Simulation summary

crystal, space group, system, functional, electronic density of states near the Fermi level (within about 0.4 eV) [states/eV per atom]
Zr3Ni4Si4, Immm, -, HSE06, 0.262
Ba5Al6, P-6m2, "neutral Ba interstitial, 33-atom cell", rev-vdW-DF2, 0.627